DFT results

crystal	space group	system	theory	remark	result
Fe	Im-3m	cleavage along a (100) plane doped with P at Fe sites, P coverage 3.22 atoms nm⁻² or 1 per 4 primitive 1×1 cells, no net cell charge, cleavage through a 1.39 Å interlayer gap	RPBE on rescaled PBEsol geometries	the same calculation in PBEsol missed its lab check	change in relaxed work of separation per P atom (bulk-to-surface segregation energy, negative if embrittling) -1.05 eV; relative change in relaxed cleavage energy compared with the pristine crystal -11.7 %
Si	Fd-3m	cleavage along a (111) plane doped with P at Si sites, 7.8 P atoms/nm² (1 per primitive in-plane cell), charge-neutral supercell, cleaved between atomic layers 2.36 Å apart	PBEsol on rescaled r2SCAN geometries	not checked against measurements	change in relaxed work of separation per P atom (bulk-to-surface segregation energy, negative if embrittling) -1.36 eV; relative change in relaxed cleavage energy compared with the pristine crystal -52.1 %; relaxed work of separation W_sep (both surfaces combined) 1.56 J/m^2